Eu₂STe [No. 123] by DFT (PBEsol) → Fermi velocity averaged over the Fermi surface 1.378 10⁵ m/s, maximum local spin moment 6.757 Bohr magnetons
CuLi₂ [No. 160] by rev-vdW-DF2 → Fermi velocity averaged over the Fermi surface 8.335 10⁵ m/s